Calculated properties

formula & symmetry & system & functional & theoretical band gap Eg [eV] & experiment \\
\hline
rhombohedral NaNbO3 & R3c & - & HSE06@PBE & 4.57 & NaNbO3 (Pbcm): band gap = 3.4 eV (approximate typical value) \\
LuGaO3 & R3c & - & hybrid DFT (HSE06) & 5.36 & - \\
Hf4S3Se5 & - & sheet & DFT (PBEsol) & 0.64 & - \\
LuH2 & - & (111) film, about 14 Å thick, with N for the outermost H & r²SCAN+D3(BJ) & 0.00 & - \\